DFT results

* BaCu4As2 [Cmmm]: r²SCAN Ba 5p orbital occupancy per atom 6.0, mean energy of the filled barium 5p states measured from the Fermi level -13.88 eV, Cu 3d orbital occupancy per atom 9.8, mean energy of the filled copper 3d states measured from the Fermi level -3.06 eV, As 4s orbital occupancy per atom 1.7, mean energy of the filled arsenic 4s states measured from the Fermi level -11.17 eV